Calculated properties

| formula | symmetry | case | functional | remark | result |
|---|---|---|---|---|---|
| Cu2 Ge1 O4 | C2/c, #15 | point defect Zn(Ge), 1/4 substitution | HSE03 | - | calculated gap between filled and empty levels 0.241 eV; net spin moment of the cell 2 μB; largest spin moment on one atom 0.752 μB |
| SrCaSn | P31m | neutral Sn vacancy (next to 6 Ca and 3 Sr), 27-atom cell | TM | - | calculated gap between filled and empty levels 0.000 eV |
| Cd1 S1 | Cm, #8 | point defect P(S) (site 4 of 6), 1/24 substitution | DFT-HSE06 | - | calculated gap between filled and empty levels 0.000 eV |
| M-type GdTaO4 | - | point defect N(O) (3-fold site), 1/16 substitution | PBE0 | - | calculated gap between filled and empty levels 3.130 eV; net spin moment of the cell 29 μB; largest spin moment on one atom 6.945 μB |
| Ga4 N1 P3 | R3m, #160 | - | DFT-HSE06 | - | calculated gap between filled and empty levels 0.190 eV |
| wolframite-type NiMoO4 | - | point defect Hf(Mo), 1/4 substitution | DFT-PBEsol | not the ground state | calculated gap between filled and empty levels 0.000 eV |
| In6AlAs6Sb | Cm | Si substituting for As (site 2 of 6), 1 in 18 | DFT-HSE06 | doubtful: the cell isn't fully relaxed | calculated gap between filled and empty levels 0.000 eV |
| antifluorite Mg2Si | - | point defect Ir(Mg), 1/32 substitution | DFT (LDA) | - | calculated gap between filled and empty levels 0.000 eV |
| low-temperature orthorhombic La2NiO4 | - | point defect Ba(La), 25% Ba-doped | vdW-DF2 | - | calculated gap between filled and empty levels 0.000 eV |
| Hg4 Se1 Te3 | P-4m2, #115 | point defect I(Se), 1/4 substitution | DFT-r2SCAN | - | calculated gap between filled and empty levels 0.000 eV |
| As2 In5 Sb3 | Cm, #8 | - | DFT-HSE06 | - | calculated gap between filled and empty levels 0.124 eV |
| Ca1 O2 | C2/c, #15 | point defect Y(Ca), 25% Y-doped | r2SCAN+rVV10 | - | calculated gap between filled and empty levels 0.000 eV |